First-principles data

According to DFT (r2SCAN), NaRu2P2 (space group I4/mmm, no. 139) has a mean atomic volume of 15.5 Å3/atom.